At the r²SCAN level, NbW3Mo2 (Imma) (remark: 63% if the elements aren't told apart) shows a share of the equilibrium shape on its main form of face of 39 %. According to r²SCAN, Ta6MoFe (I4/mmm) (remark: 55% if the elements aren't told apart) has a share of the equilibrium shape on its main form of face of 40 %. According to r²SCAN+rVV10, Ga2BiSb (I-42d) (remark: 55% if the elements aren't told apart) has a share of the equilibrium shape on its main form of face of 41 %. At the r²SCAN level, Tb4SiSe3 (I4/mmm) (remark: 96% if the elements aren't told apart) shows a share of the equilibrium shape on its main form of face of 64 %.